Calculated properties

* Pt substituting for Ti at the Ti5Si3(10-11)/Si(001) interface, 1.69×10¹⁴ per cm²: DFT-r2SCAN (remark: another sort of site lies lower; a nearly equal site gives another shift; the contact is strongly strained; an idealized interface; this method failed its lab check) E(Ti site, bulk Ti5Si3) − E(main interface site) 0.03 eV
* Pt in place of Ti at the interface of TiN(001) on Si(001), 1.35×10¹⁴ per cm²: DFT-r2SCAN (remark: the contact is strongly strained; an idealized interface; this method failed its lab check) site preference energy for Ti substitution in the interface, measured from the main interface site 0.06 eV, energy on the Ti site in the first atomic layer of TiN relative to the main interface site 0.00 eV, E(Ti site, bulk TiN) − E(main interface site) 4.39 eV